optB88-vdW//r²SCAN+rVV10 gives the reaction O-H* + MoO2Cl2 → O-MoO2Cl* + HCl at a full inhibitor layer of butanoic acid (bound by nPrCOOH + OH* → C4H7O2* + H2O; 3.4 per nm²) on a-SiO2 slab with 4.1 surface OH per nm² (1.45 nm² cell) (remark: not checked against measurements; one patch of a glass that a learned potential made; the slab has a lower form) an energy change of reaction from isolated reactants to adsorbed products of 0.61 eV.
RPBE//r²SCAN+rVV10 predicts that the etch step *IrF4 + *F → IrF5(g) (the Ir is an adatom, and takes F from the terrace) on Ir(111) bearing 1.0 terrace F per nm² (1.02 nm² cell) (remark: not checked against measurements; other bonds change too; the open-shell product is less sure) has a ΔE_rxn including desorption of the products of 2.04 eV, a desorption energy of the volatile product of 1.52 eV and a product desorption energy, starting from its lowest-energy adsorption mode found of 1.91 eV.
r²SCAN on r²SCAN+rVV10 geometries gives the reaction Si-N + H2 → Si-H + H-N of one molecule with one Si-N bond in amorphous Si3N4 (lowest found in a search over such bonds) (remark: the same calculation in r2SCAN+rVV10 missed its lab check on reaction energies; a learned potential made the glass; the attacked bond doesn't fully break) a product-state energy with the free molecule plus empty glass as the zero of energy (negative = more stable) of -0.26 eV.
RPBE//r²SCAN+rVV10 gives the ligand transfer F* + Al(CH3)3 → CH3* + AlF(CH3)2, which hands CH3 to a top Sn atom (originally bonded to 6 F) on SnF4 (001) (1.65 nm² cell) (remark: not checked against measurements) a reaction energy from the separated reactants to the separated products of -1.84 eV, an energy of the adsorbed product state with respect to the separated reactants of -2.00 eV and a desorption energy of the volatile product of 0.16 eV.
rev-vdW-DF2 gives H atom transfer from adsorbed CH3C(CH2)CH3 to the Al-terminated Al3Ti(110) surface, leaving CH3C(CH)CH3* (remark: not checked against measurements) a ΔrE for separately adsorbed species of 0.13 eV.
r²SCAN+rVV10//rev-vdW-DF2 predicts that H loss from cyclo[CH2CH2CH2CH2CH2CH2]* to the surface, giving cyclo[CH2CH2CH2CH2CH2CH]* + H*, on Mo(321) (remark: not checked against measurements) has a ΔrE for separately adsorbed species of -0.92 eV.
r²SCAN+rVV10//rev-vdW-DF2 gives SiI* + H* → HI* + Si* on the silicon-terminated (111) surface of NiSi2 (remark: not checked against measurements) a ΔrE for separately adsorbed species of 1.20 eV.
RPBE//rev-vdW-DF2 gives the dissociation of Al(CH3CH(CH2)CH3)3I* into Al(CH3CH(CH2)CH3)3* and I* on Al-terminated θ-CuAl2(001) (remark: this method puts whole depositions too far uphill) a ΔrE for separately adsorbed species of 0.03 eV.
r²SCAN+rVV10//rev-vdW-DF2 predicts that the reaction Co(tmeda)Cl2* + H* → Co(tmeda)Cl* + HCl* on Al/Co-terminated CoAl(110) (tmeda: tetramethylethylenediamine) (remark: this method puts whole depositions too far uphill; the energy of spin polarization is rev-vdW-DF2's; the slab's lower magnetic state isn't used) has a ΔrE for separately adsorbed species of 1.18 eV.
RPBE//rev-vdW-DF2 gives the breakup of surface-bound CCHCHCHC into adsorbed CHCHCHC and a C adatom on the (0001) face of ruthenium already carrying 3.9 nitrogen atoms per square nanometer (1.02 nm² cell) (remark: not checked against measurements; the layer rearranges into a higher form than its reference, and a lower one may exist; the search may have missed a lower arrangement of the layer) a ΔrE for separately adsorbed species of 1.22 eV.
r²SCAN+rVV10//rev-vdW-DF2 gives the reaction Ni(EtCp)* → Ni(cyclo[C(CHCH3)CHCHCHCH])* + H* on Ni(111) (remark: this method puts whole depositions too far uphill) a ΔrE for separately adsorbed species of 0.04 eV.
rev-vdW-DF2 gives dissociation of H from adsorbed AlH2(N(CH3)3), leaving AlH(N(CH3)3)* with H* also adsorbed, on the Al/Rh-terminated (110) facet of RhAl (remark: this method puts whole depositions too far uphill) a ΔrE for separately adsorbed species of -0.12 eV.
rev-vdW-DF2 gives H atom transfer from adsorbed CH2CC to the Si-terminated CoSi2(111) surface, leaving CHCC* (remark: not checked against measurements) a ΔrE for separately adsorbed species of 0.26 eV.
rev-vdW-DF2//r²SCAN+rVV10 gives the etch step HF(g) → F (on 1 Ti) + H (on 1 O) (HF splitting its H-F bond, starting over Ti and O) on TiO2 (rutile, P4₂/mnm, clean (110) surface) (1.15 nm² cell) (remark: not checked against measurements; sensitive to the slab's thickness) a ΔE from the separated reactants to the product of -1.48 eV.
rev-vdW-DF2 gives the reaction Mo(OH)* + H* → Mo* + H2O* on Mo/N-terminated β-Mo2N(001) (remark: this method puts whole depositions too far uphill) a ΔrE for separately adsorbed species of 1.37 eV.
rev-vdW-DF2//r²SCAN+rVV10 predicts that the reaction HfCl4 → HfCl3* + Cl* at a full inhibitor layer of acetylacetone (enol) (bound by Hacac → C5H7O2* + ½ H2; 3.4 per nm²), less one molecule per cell, on TiN (100), bare (1.78 nm² cell) (remark: not checked against measurements) has an energy change of reaction from isolated reactants to adsorbed products of -2.33 eV.